DFT-r2SCAN predicts that a (11-22)-oriented surface of Ta5Al3C (space group P63/mcm, #193) has an E_surf of 2.58 J/m^2.
r²SCAN+rVV10 gives Cs(H2SeO3)(HSeO3) (space group P1) a modulus of rigidity (G) of 14 GPa and a modulus of elasticity of 36 GPa.
DD-RSH-CAM with spin-orbit coupling predicts that Mg4Se3S (space group P-43m) has a calculated Eg^dir − Eg (DD-RSH-CAM) of 0.00 eV.
DFT-r2SCAN predicts that a (001)-oriented surface of RbSr2BiO5 (space group Immm, #71) has an E_surf of 0.88 J/m^2.